r2SCAN+rVV10 gives the (001) facet of monoclinic bismuth scandium selenide (Bi3ScSe6) (P21/m) (terminated by Se over Se, Bi and Bi, from the bulk band edges) an IP of 5.7 eV.
r2SCAN meta-GGA predicts that the (110) surface of Ca2Nb2O7 (Cmc21) (ending in O over Nb and O, from the bulk band edges) has an IP of 6.7 eV.
HSE06 hybrid DFT predicts that a (011)-oriented orthorhombic ZnSO4 surface (Pnma) (terminated by a half layer of ZnO2 over O, from the bulk band edges) has an IP of 9.5 eV.
HSE06 hybrid DFT predicts that a (10-14)-oriented O3-type CrNaO2 surface (terminated by O over NaCr, from the bulk band edges) has an IP of 5.1 eV.